Simulation summary

| formula | case | functional | remark | result |
|---|---|---|---|---|
| a-SiO2 with a free-OH surface coverage of 1.4 groups/nm² | etch step (*O)SiF3 + HF(g) + H2O(g) → *OH + H2O(g) + SiF4(g) (HF breaking the last Si-O back bond, with H2O as the proton's relay; once the site has reacted with 2 HF), at the silicon atom originally bound to fluorine at 1.56, 1.57 and 1.58 Å and to oxygen at 1.59 Å, with the 1.59 Å bond being cleaved, 1.45 nm² slab model | rev-vdW-DF2//r²SCAN+rVV10 | r2SCAN+rVV10 missed its lab check on barriers; a higher saddle may lie on the way; one patch of a glass that a learned potential made; one site of one small amorphous model; the saddle covers only a later part of the step; the surface is metastable, as it has a lower form | ETS (relative to separated reactants) -0.61 eV |
| amorphous HfO2 with 6.7 OH per nm² | reaction Ru(tmm)(CO)3 → Ru(tmm)(CO)2* + CO (Ru(tmm)(CO)3 = tricarbonyl(trimethylenemethane)ruthenium) at a full inhibitor layer of aniline (bound by aniline + OH* → C6H6N* + H2O; 4.2 per nm²), 1.19 nm² cell | rev-vdW-DF2//r²SCAN+rVV10 | not checked against measurements; a surface atom is drawn up, over an unknown barrier; from a constrained structure, not a true saddle; one patch of a glass that a learned potential made | apparent activation energy relative to the separated reactants 3.12 eV; barrier height measured from the adsorbed state 3.55 eV; shift of the transition-state energy by the inhibitor, inhibited less uninhibited surface, each at its best site 2.23 eV |
| a-Al2O3 slab with 7.2 surface OH per nm² | reaction O-H* + WCl5 → O-WCl4* + HCl at a full inhibitor layer of bis(dimethylamino)dimethylsilane (bound by SiMe2(NMe2)2 + H* → SiC4H12N* + C2H7N; 1.8 per nm²), surface cell area 1.11 nm² | HSE06-D3(BJ)//r²SCAN+rVV10 | not checked against measurements; one patch of a glass that a learned potential made; the slab has a lower form; the top may be a constrained point on the way into the layer | apparent activation energy relative to the separated reactants -0.55 eV; shift of the transition-state energy by the inhibitor, inhibited less uninhibited surface, each at its best site 0.99 eV |
| clean (0001) facet of Ru | reaction [C5H9O2]* + Hf(NMe2)4 → NMe2* + [C5H9O2]Hf(NMe2)3* (Hf(NMe2)4 = tetrakis(dimethylamido)hafnium) at a full inhibitor layer of pivalic acid (bound by tBuCOOH → C5H9O2* + ½ H2; 3.8 per nm²), surface cell area 1.57 nm² | r²SCAN+rVV10 | not checked against measurements | apparent activation energy relative to the separated reactants 1.54 eV; barrier height measured from the adsorbed state 2.22 eV |
| phosphosilicate glass (PSG) with P:Si = 1:8 (Si32P4O74 model) | reaction P-O + HF → P-F + H-O of one molecule with one P-O bond, lowest identified by screening such bonds | r²SCAN+rVV10 | barely checked against measurements; the glass is a bond-switching model; probably about 0.2 eV too low, to judge by coupled cluster on molecules; a higher saddle may lie on the way; the H passes by way of another atom | energy of the transition state with respect to the separated reactants (free molecule and glass) 0.34 eV |
| NH2/NH-terminated amorphous Si3N4 (4.3 NH2/nm², 4.3 NH/nm²) | reaction [C11H19O2]* + MoO2Cl2 → Cl* + [C11H19O2]MoO2Cl at a full inhibitor layer of 2,2,6,6-tetramethyl-3,5-heptanedione (enol) (bound by Hthd + NH2* → C11H19O2* + NH3; 1.7 per nm²), less one molecule per cell,, surface cell area 1.16 nm² | optB88-vdW//r²SCAN+rVV10 | not checked against measurements; its edge-sharing tetrahedra may be unusually reactive; one patch of a glass that a learned potential made; the reference layer relaxed to a lower form; the slab has a lower form | apparent activation energy relative to the separated reactants 1.61 eV; barrier height measured from the adsorbed state 2.80 eV; adsorbed-product state energy with respect to the isolated reactants -1.25 eV; overall energy change of reaction from isolated reactants to isolated products 0.22 eV |
| bare Co(0001) | reaction [C6H5N]H* + HfCl4 → [C6H5N]HfCl3* + HCl at a full inhibitor layer of aniline (bound by aniline → C6H6N* + ½ H2; 2.0 per nm²), 1.47 nm² cell | optB88-vdW//r²SCAN+rVV10 | not checked against measurements; from a constrained structure, not a true saddle; the true top may be higher | apparent activation energy relative to the separated reactants -0.70 eV; barrier height measured from the adsorbed state 1.24 eV |
| borophosphosilicate glass with three B and two P to 14 Si (modelled as Si28B6P4O75) | reaction B-O + HF → B-F + H-O of one molecule with one B-O bond, at one 1.36 Å bond picked as typical, with the attacked B bonded to 3 O, and the leaving O to 1 B and 1 Si at an angle of 124° to the bond | r²SCAN+rVV10 | barely checked against measurements; the glass is a bond-switching model; probably about 0.2 eV too low, to judge by coupled cluster on molecules; the attacked bond doesn't fully break | energy of the transition state with respect to the separated reactants (free molecule and glass) 0.79 eV; transition-state energy above the molecule's lowest state beside the bond 1.25 eV |
| bare Mo(110) | reaction Mo(NtBu)2(NMe2)2 → Mo(NtBu)2(NMe2)* + NMe2* (Mo(NtBu)2(NMe2)2 = bis(tert-butylimido)bis(dimethylamido)molybdenum) at a full inhibitor layer of 3-hexyne (bound by hexyne → C6H9* + ½ H2; 3.3 per nm²), less one molecule per cell,, 1.54 nm² cell | optB88-vdW//r²SCAN+rVV10 | not checked against measurements; from a constrained structure, not a true saddle | apparent activation energy relative to the separated reactants 2.09 eV; barrier height measured from the adsorbed state 3.26 eV; shift of the transition-state energy by the inhibitor, inhibited less uninhibited surface, each at its best site 6.12 eV |
| hydrogenated amorphous silicon carbonitride (SiCN:H) with 39% H (modelled as Si36N22C28H54) | reaction Si-C + HF → Si-F + H-C of one molecule with one Si-C bond, mean over 3 typical bonds | r²SCAN+rVV10 | barely checked against measurements; the glass is a bond-switching model; probably about 0.2 eV too low, to judge by coupled cluster on molecules | energy of the transition state with respect to the separated reactants (free molecule and glass) 1.68 eV; transition-state energy above the molecule's lowest state beside the bond 2.18 eV |
| amorphous MgAl2O4 | reaction Al-O + H2O → Al-OH + H-O of one molecule with one Al-O bond, lowest found in a search over such bonds | r²SCAN on r²SCAN+rVV10 geometries | barely checked against measurements; a learned potential made the glass; probably about 0.2 eV too low, to judge by coupled cluster on molecules; the search is unsure in glasses with a metal; the molecule may have easier ways to react | energy of the transition state with respect to the separated reactants (free molecule and glass) 0.08 eV |
| clean (111) facet of Cu | reaction [C4H9O3P]H* + RuCp2 → [C4H9O3P]Ru(C5H5)* + CpH (RuCp2 = bis(cyclopentadienyl)ruthenium) at a full inhibitor layer of butylphosphonic acid (bound by BuPO3H2 → PC4H10O3* + ½ H2; 5.4 per nm²), less one molecule per cell,, surface cell area 1.48 nm² | optB88-vdW//r²SCAN+rVV10 | not checked against measurements; a higher saddle may lie on the way; from a constrained structure, not a true saddle; the reference layer relaxed to a lower form | apparent activation energy relative to the separated reactants 2.73 eV; barrier height measured from the adsorbed state 3.35 eV |